Within DFT-PBE, W2CoPtP2 (Pmn21) (-1% biaxial strain in the (001) plane) is found to have a lattice constant a of 3.923 Å, a lattice constant b of 5.764 Å, a lattice constant c of 7.104 Å, a density of 14.14 g/cm³, a mean distance to the nearest neighbour of 2.258 Å and a shortest distance from Co to its first shell of neighbours of 2.172 Å.
ordered Mg<sub>0.5</sub>Zn<sub>0.5</sub>O (Cm) (+3% uniaxial strain along [001]) was studied in DFT-PBE, where its lattice constant a equals 10.55 Å, its lattice constant b equals 6.518 Å, its lattice constant c equals 7.957 Å, its density equals 4.083 g/cm³, its mean distance to the nearest neighbour equals 1.995 Å and its shortest distance from Zn to its first shell of neighbours equals 2.005 Å.
Ag3Cu3Sn2 (Pm) (+0.75% uniaxial strain along [010]) was studied in DFT (LDA), where its lattice constant a equals 4.917 Å, its lattice constant b equals 4.500 Å, its lattice constant c equals 5.636 Å, its density equals 10.01 g/cm³, its mean distance to the nearest neighbour equals 2.710 Å and its shortest distance from Sn to its first shell of neighbours equals 2.698 Å.
Within DFT-PBE, TaCu (C2/m) (-1% biaxial strain in the (010) plane) is found to have a lattice constant a of 12.43 Å, a lattice constant b of 4.255 Å, a lattice constant c of 6.649 Å, a density of 13.16 g/cm³, a mean distance to the nearest neighbour of 2.496 Å and a shortest distance from Cu to its first shell of neighbours of 2.359 Å.
Within DFT-r2SCAN, NbO<sub>6</sub>Sr<sub>2</sub>Ti (P4/mmm) (at 9 GPa) is found to have a lattice constant a of 3.922 Å, a lattice constant c of 7.830 Å, a density of 5.681 g/cm³, a mean distance to the nearest neighbour of 2.100 Å and a mean distance from the Ti site to its 6 nearest neighbours of 1.954 Å.
Se<sub>4</sub>VZr (Pc) (-0.8% biaxial strain in the (001) plane) was studied in DFT-PBEsol, where its lattice constant a equals 6.189 Å, its lattice constant b equals 6.275 Å, its lattice constant c equals 6.595 Å, its density equals 6.019 g/cm³, its mean distance to the nearest neighbour equals 2.515 Å and its shortest distance from Zr to its first shell of neighbours equals 2.538 Å.
Within DFT-PBE, ordered Hf<sub>0.5</sub>Ti<sub>0.5</sub>O<sub>2</sub> (P2/c) (+0.8% biaxial strain in the (001) plane) is found to have a lattice constant a of 4.824 Å, a lattice constant b of 5.666 Å, a lattice constant c of 5.050 Å, a density of 6.992 g/cm³, a mean distance to the nearest neighbour of 1.944 Å and a shortest distance from Hf to its first shell of neighbours of 2.040 Å. Experimentally, unstrained Hf0.5Ti0.5O2 (Pbcn) has a density of 7.21 g/cm³.
Within r2SCAN+rVV10, SeTe<sub>7</sub>V<sub>3</sub>W (Pm) (-0.5% biaxial strain in the (001) plane) is found to have a lattice constant a of 6.314 Å, a lattice constant b of 3.434 Å, a lattice constant c of 13.31 Å, a density of 7.533 g/cm³, a mean distance to the nearest neighbour of 2.654 Å and a shortest distance from Te to its first shell of neighbours of 2.626 Å.
C<sub>4</sub>Fe<sub>15</sub>Lu<sub>5</sub> (P4/mmm) was studied in DFT-PBE, where its lattice constant a equals 3.934 Å and its lattice constant c equals 19.00 Å.
Within DFT-PBEsol, BrCl<sub>2</sub>CsPb (P4/mmm) is found to have a lattice constant a of 5.617 Å, a lattice constant c of 5.902 Å, a density of 4.377 g/cm³, a mean distance to the nearest neighbour of 3.070 Å, a shortest distance from Cs to its first shell of neighbours of 3.972 Å and a longest distance from Cs to its first shell of neighbours of 4.074 Å.
AlCMn<sub>3</sub> (Pm-3m) (spins ferromagnetic) was studied in DFT-PBE, where its lattice constant a equals 3.808 Å, its density equals 6.129 g/cm³ and its mean distance to the nearest neighbour equals 2.062 Å. When AlCMn3 (perovskite, Pm-3m) is measured, a = 3.87 Å (carbon content x about 1 to 1.2).
Within PBE+U, MgCoMo2O8 (C2/m) is found to have a lattice constant a of 10.35 Å, a lattice constant b of 9.413 Å, a lattice constant c of 7.106 Å and a β of the conventional cell of 107.3 °.